DFT results

Cd₄ZnS₅ (Cmc2₁), temperature: 600, bands: hse06, doping: 21 by Boltzmann transport at a constant relaxation time (r2SCAN's bands fitted to HSE06's, with spin-orbit coupling) → peak power factor with electrons at 600 K for 10 fs 4.7 μW/(cm K²), peak power factor with electrons at 600 K for 10 fs along the best axis 4.9 μW/(cm K²), ratio of the best axis's peak power factor with electrons at 600 K to the worst axis's at that doping 1.1, Seebeck coefficient with 10²¹ holes per cm³ at 600 K from the bands alone 115.8 μV/K, conductivity mass with 10²¹ holes per cm³ at 600 K 1.36 mₑ, complexity factor with 10²¹ holes per cm³ at 600 K 2.0
rock salt cadmium(II) sulfide (Fm3̄m), temperature: 600, bands: hse06, doping: 21 by Boltzmann transport at a constant relaxation time (r2SCAN's bands fitted to HSE06's, with spin-orbit coupling) → peak power factor with electrons at 600 K for 10 fs 17.8 μW/(cm K²), peak power factor with electrons at 600 K for 10 fs along the best axis 17.8 μW/(cm K²), ratio of the best axis's peak power factor with electrons at 600 K to the worst axis's at that doping 1.0, Seebeck coefficient with 10²¹ holes per cm³ at 600 K from the bands alone 205 μV/K, conductivity mass with 10²¹ holes per cm³ at 600 K 0.52 mₑ, complexity factor with 10²¹ holes per cm³ at 600 K 29.9
rutile SnO2 (P42/mnm) by Boltzmann transport at a constant relaxation time (r2SCAN's bands fitted to HSE06's, with spin-orbit coupling) → peak power factor with electrons at 600 K for 10 fs 5.5 μW/(cm K²), peak power factor with electrons at 600 K for 10 fs along the best axis 6.3 μW/(cm K²), peak power factor with holes at 600 K for 10 fs 13.9 μW/(cm K²), peak power factor with holes at 600 K for 10 fs along the best axis 15.4 μW/(cm K²), conductivity mass with 10²¹ holes per cm³ at 600 K 2.17 mₑ, Seebeck coefficient with 10²¹ holes per cm³ at 600 K from the bands alone 103 μV/K
cesium metatitanate (Cmcm) by Boltzmann transport at a constant relaxation time (r2SCAN's bands fitted to HSE06's, with spin-orbit coupling) → peak power factor with electrons at 600 K for 10 fs 14.2 μW/(cm K²), peak power factor with electrons at 600 K for 10 fs along the best axis 26.2 μW/(cm K²), peak power factor with holes at 600 K for 10 fs 29.8 μW/(cm K²), peak power factor with holes at 600 K for 10 fs along the best axis 61.3 μW/(cm K²), conductivity mass with 10²¹ electrons per cm³ at 600 K 1.70 mₑ, Seebeck coefficient with 10²¹ electrons per cm³ at 600 K from the bands alone -74.8 μV/K
Mg4SiS6 (Cc) by Boltzmann transport at a constant relaxation time (r2SCAN's bands fitted to HSE06's, with spin-orbit coupling) → peak power factor with electrons at 600 K for 10 fs 6.8 μW/(cm K²), peak power factor with electrons at 600 K for 10 fs along the best axis 7.1 μW/(cm K²), peak power factor with holes at 600 K for 10 fs 23.9 μW/(cm K²), peak power factor with holes at 600 K for 10 fs along the best axis 49.6 μW/(cm K²), conductivity mass with 10²¹ holes per cm³ at 600 K 1.66 mₑ, Seebeck coefficient with 10²¹ holes per cm³ at 600 K from the bands alone 111.1 μV/K
CsZnTiOF₅ (Imma) by Boltzmann transport at a constant relaxation time (r2SCAN's bands fitted to HSE06's, with spin-orbit coupling) → peak power factor with electrons at 600 K for 10 fs 67.6 μW/(cm K²), peak power factor with electrons at 600 K for 10 fs along the best axis 201.9 μW/(cm K²), peak power factor with holes at 600 K for 10 fs 55.4 μW/(cm K²), peak power factor with holes at 600 K for 10 fs along the best axis 152.0 μW/(cm K²), conductivity mass with 10²¹ electrons per cm³ at 600 K 1.83 mₑ, Seebeck coefficient with 10²¹ electrons per cm³ at 600 K from the bands alone -209.4 μV/K